Calculated properties

crystal & space group & measured & functional & result \\
\hline
triclinic C$_9$H$_{18}$N$_4$O$_6$ & P1 & - & r2SCAN+rVV10 shifted to the HSE06 gap & refractive index at 589 nm for light polarized at 19° to b 1.51; index of refraction at 32° to the a-axis for a wavelength of 589 nm 1.64; refractive index (589 nm, 34° from c) 1.67 \\
δ-ATH & - & Al(OH)3 (gibbsite, P21/c): refractive index 1.566 (at 589 nm, single listed index), refractive index 1.57 (average index) & r2SCAN shifted to the HSE06 gap & refractive index n$_a$ at 589 nm 1.60; refractive index at 589 nm for light polarized along b 1.62; refractive index for 589 nm light polarised parallel to the c-axis 1.63 \\